According to optPBE-vdW, AlB2-type NbB2 in P6/mmm (+4.5% shear strain between [11-20] and [0001]) has a density of states within about 0.2 eV of the Fermi level of 0.366 states/eV per atom, a mean Fermi velocity of 7.696 10⁵ m/s, an energy relative to the unstrained cell of 12.57 meV/atom and a shear stress of 9.353 GPa.
According to LDA, Zr2Nb4FeAs2 in Amm2 has a density of states within about 0.2 eV of the Fermi level of 0.521 states/eV per atom.
According to r²SCAN, Au5Li in P2/m (on the lattice of CuAu5) has a density of states within about 0.2 eV of the Fermi level of 0.252 states/eV per atom.
According to r²SCAN, NbCr2B4 in Immm has a density of states within about 0.2 eV of the Fermi level of 0.638 states/eV per atom.
According to PBEsol, Sc4CoPt2Pd in R-3m has a density of states within about 0.2 eV of the Fermi level of 0.620 states/eV per atom.
At the r²SCAN level, Co2Pt2NiAl in C2/m (remark: doubtful: the cells may be in different spin or electronic states, so their differences needn't come from the stated change) shows a density of states within about 0.2 eV of the Fermi level of 0.821 states/eV per atom, a spin polarisation near the Fermi level of -59.03 % and a largest spin moment on one atom of 1.871 μB.
At the r²SCAN level, SnInW6 in Pm-3 shows a density of states within about 0.2 eV of the Fermi level of 0.512 states/eV per atom.
At the r²SCAN level, BiIn2Pd6Sb in P-6m2 shows a density of states within about 0.2 eV of the Fermi level of 0.494 states/eV per atom.